DFT results

LiCs2SbIBr5 in Cm
functional: PET-OMat-S (machine-learned potential)
highest zone-center phonon frequency of the computed cell: 216.1 cm⁻¹

GaKCs2Cl6 in F-43m
functional: PET-OMat-S (machine-learned potential)
highest zone-center phonon frequency of the computed cell: 283.4 cm⁻¹

ZnCuMg2O4 in Pmmm
functional: MACE-MPA-0 (machine-learned potential)
highest zone-center phonon frequency of the computed cell: 465.6 cm⁻¹

cubic BaCl2 in Fm-3m
functional: PBEsol
highest zone-center phonon frequency of the computed cell: 190.2 cm⁻¹

GaNaCs2Cl6 in R-3m
functional: MACE-MPA-0 (machine-learned potential)
highest zone-center phonon frequency of the computed cell: 279.8 cm⁻¹

Cu2FI in P3m1
functional: SevenNet-0 (machine-learned potential)
highest zone-center phonon frequency of the computed cell: 319.5 cm⁻¹

KYO2 in R-3m
functional: PBEsol
highest zone-center phonon frequency of the computed cell: 496.9 cm⁻¹

LiNa3H8O4Cl4 in C2/m
functional: r2SCAN
highest zone-center phonon frequency of the computed cell: 3555 cm⁻¹
mixing enthalpy with respect to Cmcm LiH2OCl and Cmcm NaH2OCl: 2.459 meV/atom

zinc blende SiGe
functional: PET-OMat-S (machine-learned potential)
highest zone-center phonon frequency of the computed cell: 398.9 cm⁻¹

Zn2SeS in P-4m2
functional: PBEsol
highest zone-center phonon frequency of the computed cell: 301.5 cm⁻¹
mixing enthalpy with respect to F-43m ZnS and F-43m ZnSe: 9.879 meV/atom

B1 zinc(II) oxide
functional: PBE
highest zone-center phonon frequency of the computed cell: 436.2 cm⁻¹

CaAg3 in Pm-3m
functional: PW91
highest zone-center phonon frequency of the computed cell: 186.7 cm⁻¹
mixing energy relative to Ca and Ag in the Fm-3m structure: -167.8 meV/atom

BaSrZrTiO6 in I-4
functional: PBEsol
highest zone-center phonon frequency of the computed cell: 792.8 cm⁻¹

Zn3Cd2MgO6 in Pm
functional: MACE-MPA-0 (machine-learned potential)
highest zone-center phonon frequency of the computed cell: 523.1 cm⁻¹

fcc gold
functional: r2SCAN
highest zone-center phonon frequency of the computed cell: 138.6 cm⁻¹
Voigt-Reuss-Hill Poisson ratio ν_VRH: 0.442
longitudinal wave speed c_L in a polycrystal: 3.106 km/s
transverse wave speed c_T in a polycrystalline solid: 1.001 km/s
Debye temperature from elastic wave velocities: 130.6 K
experimental value: Poisson's ratio 0.44 (293 K), longitudinal speed of sound 3.24 km/s (approximate), transverse speed of sound 1200 m/s (293 K, hard drawn), Debye temperature 170 K (fcc)

HfSnSi2O8 in Imm2
functional: SevenNet-l3i5 (machine-learned potential)
highest zone-center phonon frequency of the computed cell: 871.1 cm⁻¹

3C-carborundum
functional: Tersoff (force field)
highest zone-center phonon frequency of the computed cell: 973.6 cm⁻¹
mixing energy relative to C and Si in the Fd-3m structure: -338.4 meV/atom

Bi2Pt2ScY in P-4m2
functional: PET-OMat-S (machine-learned potential)
highest zone-center phonon frequency of the computed cell: 205.8 cm⁻¹
mixing enthalpy with respect to F-43m YPtBi and F-43m ScPtBi: 7.961 meV/atom

Pb4TeS2Se in Pmmm
functional: SevenNet-0 (machine-learned potential)
highest zone-center phonon frequency of the computed cell: 184.6 cm⁻¹

Hf4CN3 in Pm-3m
functional: PET-OMAD-S (machine-learned potential)
highest zone-center phonon frequency of the computed cell: 586.8 cm⁻¹
mixing enthalpy with respect to Fm-3m HfC and Fm-3m HfN: -51.66 meV/atom

Hf2GeSi3N8 in Cm
functional: PET-OMat-S (machine-learned potential)
highest zone-center phonon frequency of the computed cell: 986.6 cm⁻¹

NbTaSc2N4O2 in Amm2
functional: MACE-MPA-0+D3(BJ) (machine-learned potential)
highest zone-center phonon frequency of the computed cell: 773.2 cm⁻¹
mixing enthalpy with respect to Cmmm ScNbN2O and Cmmm ScTaN2O: 5.288 meV/atom

GaAl2PSb2 in I-4m2
functional: PET-MAD-S 1.6 (machine-learned potential)
highest zone-center phonon frequency of the computed cell: 378.7 cm⁻¹

Zn2Mg2STe3 in Pmm2
functional: PBEsol
highest zone-center phonon frequency of the computed cell: 337.8 cm⁻¹

Si4SnGe3 in P-43m
functional: PBE
highest zone-center phonon frequency of the computed cell: 383.6 cm⁻¹
mixing enthalpy with respect to F-43m SiGe and F-43m SiSn: 29.04 meV/atom

ZnLa3O4 in P-43m
functional: PBE
highest zone-center phonon frequency of the computed cell: 396.6 cm⁻¹

α-cristobalite-like carbon dioxide
functional: PBE+D3
highest zone-center phonon frequency of the computed cell: 1230 cm⁻¹

Si2SeS3 in Cm
functional: PET-OMAD-S+D3(BJ) (machine-learned potential)
highest zone-center phonon frequency of the computed cell: 594.5 cm⁻¹
mixing enthalpy with respect to Ibam SiSe2 and Ibam SiS2: 4.569 meV/atom

KRb3Cs2Br6 in Cmmm
functional: LDA
highest zone-center phonon frequency of the computed cell: 108.2 cm⁻¹
mixing enthalpy with respect to P4/mmm CsRbBr2 and P4/mmm RbKBr2: 8.309 meV/atom

Si2GeC in P-4m2
functional: PET-OMAD-S (machine-learned potential)
highest zone-center phonon frequency of the computed cell: 638.3 cm⁻¹

Ge2BiSbTeSe4 in Cm
functional: PET-MAD-S 1.6 (machine-learned potential)
highest zone-center phonon frequency of the computed cell: 202.8 cm⁻¹

Cd4Hg4Se4Te3S in Imm2
functional: MACE-MPA-0+D3(BJ) (machine-learned potential)
highest zone-center phonon frequency of the computed cell: 233.4 cm⁻¹
mixing enthalpy with respect to Pmm2 HgCdSeTe and Pmm2 HgCdSeS: 9.726 meV/atom